BiTeI (bismuth telluroiodide) [P3m1] by r2SCAN+rVV10 -> maximum eigenvalue of the hole effective-mass tensor 0.89 m_e, splitting between the top two valence bands at the VBM 0.76 eV, smallest vertical gap to the next band up among states near the conduction band edge 0.48 eV, smallest energy separation to the next band among states near the valence band maximum 0.65 eV, highest conduction- or valence-band effective mass m* in any direction 0.96 m_e, larger of the electron and hole density-of-states effective masses 2.15 m_e
CuKMnSe2 [I-4m2] by r2SCAN+rVV10 (remark: or more) -> maximum eigenvalue of the hole effective-mass tensor 50 m_e
HgZnI4 [C2/c] by r2SCAN -> maximum eigenvalue of the hole effective-mass tensor 2.48 m_e, splitting between the top two valence bands at the VBM 0.02 eV, smallest vertical gap to the next band up among states near the conduction band edge 0.16 eV, smallest energy separation to the next band among states near the valence band maximum 0.00 eV, energy separation between the CBM and the opposite-spin conduction band edge 0.00 eV, energy separation between the VBM and the opposite-spin valence band edge 0.00 eV
GeInTe3 [R-3] by r2SCAN+rVV10 -> maximum eigenvalue of the hole effective-mass tensor 1.01 m_e, splitting between the top two valence bands at the VBM 0.43 eV, smallest vertical gap to the next band up among states near the conduction band edge 0.38 eV, smallest energy separation to the next band among states near the valence band maximum 0.00 eV, avg. intralayer hole eff. mass 0.41 m_e
CaHNa2Sb [P4/mmm] by r2SCAN+rVV10 -> maximum eigenvalue of the hole effective-mass tensor 0.53 m_e, splitting between the top two valence bands at the VBM 2.29 eV, smallest vertical gap to the next band up among states near the conduction band edge 0.00 eV, smallest energy separation to the next band among states near the valence band maximum 0.00 eV, energy separation between the CBM and the opposite-spin conduction band edge 0.00 eV, energy separation between the VBM and the opposite-spin valence band edge 0.00 eV
Br6HgPb2 [P-1] by r2SCAN -> maximum eigenvalue of the hole effective-mass tensor 4.81 m_e, splitting between the top two valence bands at the VBM 0.41 eV, smallest vertical gap to the next band up among states near the conduction band edge 0.72 eV, smallest energy separation to the next band among states near the valence band maximum 0.21 eV, mean m* of the heavier charge carrier (r²SCAN) 1.35 m_e, r2SCAN ratio of the larger to the smaller of the average electron and hole effective masses 1.24
rhombohedral indium monoselenide by r2SCAN+rVV10 -> maximum eigenvalue of the hole effective-mass tensor 1.65 m_e, splitting between the top two valence bands at the VBM 1.22 eV, smallest vertical gap to the next band up among states near the conduction band edge 1.64 eV, smallest energy separation to the next band among states near the valence band maximum 1.12 eV, larger of the average electron and hole effective masses 0.30 m_e; vs experiment: hole mass 0.17 m_e (γ, along c, photoluminescence)
AsKMn2Se [I4mm] by r2SCAN+rVV10 -> maximum eigenvalue of the hole effective-mass tensor 33.67 m_e, splitting between the top two valence bands at the VBM 0.82 eV, smallest vertical gap to the next band up among states near the conduction band edge 0.08 eV, smallest energy separation to the next band among states near the valence band maximum 0.42 eV
Hg3Rb2Se4 [C222] by r2SCAN+rVV10 -> maximum eigenvalue of the hole effective-mass tensor 2.27 m_e, splitting between the top two valence bands at the VBM 0.31 eV, smallest vertical gap to the next band up among states near the conduction band edge 1.15 eV, smallest energy separation to the next band among states near the valence band maximum 0.21 eV
AgNbO3 (silver niobate) [R3c] by r2SCAN -> maximum eigenvalue of the hole effective-mass tensor 5.49 m_e, splitting between the top two valence bands at the VBM 0.18 eV, smallest vertical gap to the next band up among states near the conduction band edge 0.00 eV, smallest energy separation to the next band among states near the valence band maximum 0.00 eV, n-type Fermi surface complexity factor N_v*K* 9.4
TlSbO3 [Fd-3m] by r2SCAN -> maximum eigenvalue of the hole effective-mass tensor 2.46 m_e, splitting between the top two valence bands at the VBM 0.27 eV, smallest vertical gap to the next band up among states near the conduction band edge 0.71 eV, smallest energy separation to the next band among states near the valence band maximum 0.00 eV, energy separation between the CBM and the opposite-spin conduction band edge 0.00 eV, energy separation between the VBM and the opposite-spin valence band edge 0.00 eV
tetragonal scheelite BiVO4 [I41/a] by r2SCAN -> maximum eigenvalue of the hole effective-mass tensor 1.87 m_e, splitting between the top two valence bands at the VBM 0.75 eV, smallest vertical gap to the next band up among states near the conduction band edge 0.34 eV, smallest energy separation to the next band among states near the valence band maximum 0.48 eV
Tl2SrSe2 [R-3m] by r2SCAN+rVV10 -> maximum eigenvalue of the hole effective-mass tensor 0.46 m_e, splitting between the top two valence bands at the VBM 1.34 eV, smallest vertical gap to the next band up among states near the conduction band edge 0.14 eV, smallest energy separation to the next band among states near the valence band maximum 1.26 eV, energy separation between the CBM and the opposite-spin conduction band edge 0.00 eV, energy separation between the VBM and the opposite-spin valence band edge 0.00 eV
AgAlTe2 [P-4m2] by r2SCAN+rVV10 -> maximum eigenvalue of the hole effective-mass tensor 0.60 m_e, splitting between the top two valence bands at the VBM 0.00 eV, smallest vertical gap to the next band up among states near the conduction band edge 0.78 eV, smallest energy separation to the next band among states near the valence band maximum 0.00 eV
BBa3O3P [P63/mmc] by r2SCAN -> maximum eigenvalue of the hole effective-mass tensor 4.72 m_e, splitting between the top two valence bands at the VBM 0.63 eV, minimum direct CB1–CB2 splitting near the CBM 0.00 eV, smallest energy separation to the next band among states near the valence band maximum 0.32 eV, energy separation between the CBM and the opposite-spin conduction band edge 0.00 eV, energy separation between the VBM and the opposite-spin valence band edge 0.00 eV
AgCu2NbSe4 [P-42m] by r2SCAN -> maximum eigenvalue of the hole effective-mass tensor 1.088 m_e, splitting between the top two valence bands at the VBM 0.00 eV
CrLuSSe [Cm] by r2SCAN -> maximum eigenvalue of the hole effective-mass tensor 2.67 m_e, splitting between the top two valence bands at the VBM 0.26 eV, smallest vertical gap to the next band up among states near the conduction band edge 0.70 eV, smallest energy separation to the next band among states near the valence band maximum 0.23 eV
Br2Te2Th [C2/m] by r2SCAN+rVV10 (remark: or more) -> maximum eigenvalue of the hole effective-mass tensor 50 m_e
As2HgO6 [P-31m] by r2SCAN+rVV10 -> maximum eigenvalue of the hole effective-mass tensor 1.30 m_e, splitting between the top two valence bands at the VBM 0.00 eV, smallest vertical gap to the next band up among states near the conduction band edge 3.88 eV, smallest energy separation to the next band among states near the valence band maximum 0.00 eV, energy separation between the CBM and the opposite-spin conduction band edge 0.00 eV, energy separation between the VBM and the opposite-spin valence band edge 0.00 eV
Sr3Mn4Hg2P6 [C2/m] by r2SCAN+rVV10 -> maximum eigenvalue of the hole effective-mass tensor 2.00 m_e, splitting between the top two valence bands at the VBM 0.03 eV, smallest vertical gap to the next band up among states near the conduction band edge 0.28 eV, smallest energy separation to the next band among states near the valence band maximum 0.00 eV, energy separation between the CBM and the opposite-spin conduction band edge 0.00 eV, energy separation between the VBM and the opposite-spin valence band edge 0.00 eV
AsSbTe3 [P3m1] by r2SCAN -> maximum eigenvalue of the hole effective-mass tensor 0.26 m_e, splitting between the top two valence bands at the VBM 1.01 eV, smallest vertical gap to the next band up among states near the conduction band edge 0.27 eV, smallest energy separation to the next band among states near the valence band maximum 0.46 eV, N_v*K* (electrons, r2SCAN) 9.4
RbScTe3Zn [Cmcm] by r2SCAN+rVV10 -> maximum eigenvalue of the hole effective-mass tensor 2.51 m_e, splitting between the top two valence bands at the VBM 0.16 eV, smallest vertical gap to the next band up among states near the conduction band edge 0.04 eV, smallest energy separation to the next band among states near the valence band maximum 0.08 eV
magnesium metagermanate ilmenite by r2SCAN -> maximum eigenvalue of the hole effective-mass tensor 4.86 m_e, splitting between the top two valence bands at the VBM 0.12 eV, smallest vertical gap to the next band up among states near the conduction band edge 2.90 eV, smallest energy separation to the next band among states near the valence band maximum 0.01 eV, energy separation between the CBM and the opposite-spin conduction band edge 0.00 eV, energy separation between the VBM and the opposite-spin valence band edge 0.00 eV
Li2GeO3 (lithium metagermanate) [Cmc21] by r2SCAN -> maximum eigenvalue of the hole effective-mass tensor 8.12 m_e, splitting between the top two valence bands at the VBM 0.00 eV, smallest vertical gap to the next band up among states near the conduction band edge 3.29 eV, smallest energy separation to the next band among states near the valence band maximum 0.00 eV, energy separation between the CBM and the opposite-spin conduction band edge 0.00 eV, energy separation between the VBM and the opposite-spin valence band edge 0.00 eV
Zn2P2S6 [C2/m] by r2SCAN -> maximum eigenvalue of the hole effective-mass tensor 12.14 m_e, splitting between the top two valence bands at the VBM 0.78 eV, minimum direct CB1–CB2 splitting near the CBM 1.22 eV, smallest energy separation to the next band among states near the valence band maximum 0.44 eV
Tl3AsO4 (thallium(I) arsenate) [P63] by r2SCAN -> maximum eigenvalue of the hole effective-mass tensor 2.40 m_e, splitting between the top two valence bands at the VBM 0.23 eV, smallest vertical gap to the next band up among states near the conduction band edge 0.65 eV, smallest energy separation to the next band among states near the valence band maximum 0.01 eV, energy separation between the CBM and the opposite-spin conduction band edge 0.00 eV, energy separation between the VBM and the opposite-spin valence band edge 0.00 eV
scheelite-type lead tungstate by r2SCAN -> maximum eigenvalue of the hole effective-mass tensor 3.60 m_e, splitting between the top two valence bands at the VBM 0.60 eV, smallest vertical gap to the next band up among states near the conduction band edge 0.38 eV, smallest energy separation to the next band among states near the valence band maximum 0.20 eV
Mg4Sb2O9 [P-3c1] by r2SCAN -> maximum eigenvalue of the hole effective-mass tensor 9.83 m_e, splitting between the top two valence bands at the VBM 0.20 eV, smallest vertical gap to the next band up among states near the conduction band edge 0.77 eV, smallest energy separation to the next band among states near the valence band maximum 0.00 eV, energy separation between the CBM and the opposite-spin conduction band edge 0.00 eV, energy separation between the VBM and the opposite-spin valence band edge 0.00 eV
Ga4P4S13Se3 [P1] by r2SCAN+rVV10 -> maximum eigenvalue of the hole effective-mass tensor 10.47 m_e, splitting between the top two valence bands at the VBM 0.43 eV, smallest vertical gap to the next band up among states near the conduction band edge 0.23 eV, smallest energy separation to the next band among states near the valence band maximum 0.22 eV, larger of the average electron and hole effective masses 1.80 m_e, ratio of the larger to the smaller of the average electron and hole effective masses 1.73
Ag2BaSe2 [P-3m1] by r2SCAN+rVV10 -> maximum eigenvalue of the hole effective-mass tensor 1.04 m_e, splitting between the top two valence bands at the VBM 0.00 eV, smallest vertical gap to the next band up among states near the conduction band edge 1.40 eV, smallest energy separation to the next band among states near the valence band maximum 0.00 eV, energy separation between the CBM and the opposite-spin conduction band edge 0.00 eV, energy separation between the VBM and the opposite-spin valence band edge 0.00 eV
TlI [Cmcm] by r2SCAN+rVV10 -> maximum eigenvalue of the hole effective-mass tensor 1.98 m_e, splitting between the top two valence bands at the VBM 0.31 eV, smallest vertical gap to the next band up among states near the conduction band edge 0.31 eV, smallest energy separation to the next band among states near the valence band maximum 0.00 eV
rutile-type silica by r2SCAN -> maximum eigenvalue of the hole effective-mass tensor 1.83 m_e, splitting between the top two valence bands at the VBM 0.88 eV, smallest vertical gap to the next band up among states near the conduction band edge 1.11 eV, smallest energy separation to the next band among states near the valence band maximum 0.80 eV, energy separation between the CBM and the opposite-spin conduction band edge 0.00 eV, energy separation between the VBM and the opposite-spin valence band edge 0.00 eV